DFT results

DFT-PBEsol gives Au2ZnHfS4 (I-42m) a ΔEf of -0.58 eV/atom.
LDA (VWN) gives TiAgAl2 (Fm-3m) a total magnetic moment per atom of 0.00 Bohr magnetons per atom.
vdW-DF-C09 predicts that orthorhombic GaVO4 (No. 65) has a ΔEf of -2.29 eV/atom.
PBEsol+D3(BJ) gives orthorhombic Sb2SSeI2 (No. 31) (-1% equibiaxial strain in (001)) (remark: doubtful: the k-points may have missed a band edge, or a crossing of bands) an electron band mass of 0.31 m_e.
DFT-r2SCAN gives ω-Ta (No. 191) (remark: without LO-TO splitting) a top zone-centre optical mode of 153 cm^-1.
DFT-PBEsol predicts that MnCuSb (F-43m) (on the lattice of MnPtSb) has an elastic Debye temperature θD of 252.4 K.
DFT-PBEsol predicts that delafossite CuScO2 (R-3m) has a ΔEf of -2.40 eV/atom.
optB86b-vdW predicts that a 2D form of ZrTi2S6 has a computed lowest direct band-gap energy E_dir of 0.337 eV.